Simulation summary

With LDA on r2SCAN+rVV10 geometries, we obtain for an isolated slab with 8 metal-atom layers built from bulk P42/nmc ZrO2 in the (112) orientation (Miller indices referred to a 3.6 × 3.6 × 5.2 Å cell, 3 HCl adsorbed per 37 Å² surface cell on each side) (remark: not checked against measurements; it may have no barrier to the lower form; only metastable) a surface energy (mean of both faces, relative to the crystal and free HCl at 0 K) of -0.7 J/m^2, an E_form from bulk monoclinic P21/c and free molecular HCl at 0 K of -138.4 meV per cation and a mean HCl uptake energy per molecule, relative to the adsorbate-free film (negative if downhill) of -1.898 eV.
Calculations on a free-standing (101) film of 8 cation layers cut from monoclinic (P21/c) Hf0.5Zr0.5O2 (Hf and Zr in alternate planes, bare) with r2SCAN on r2SCAN+rVV10 geometries (remark: not checked against measurements) yield a surface energy (mean of both faces) of 1.8 J/m^2, a total energy relative to the bulk m-phase (P21/c) of 567.3 meV per cation and a size of the vacuum-level shift from one face to the other of 0.01 eV.
With HSE06 on r2SCAN+rVV10 geometries, we obtain for a vacuum-separated HfO2 (010) slab containing 7 cation planes and constructed from the non-centrosymmetric orthorhombic structure (space group Pca2_1) (bare slab, polar direction along c) (remark: not checked against measurements) a surface energy (mean of both faces) of 2.0 J/m^2, a total energy relative to the bulk m-phase (P21/c) of 534.1 meV per cation, a polymorph energy of the bulk from which the slab was cut, measured from the monoclinic (P21/c) bulk of 72.4 meV per cation and a size of the vacuum-level shift from one face to the other of 0.24 eV.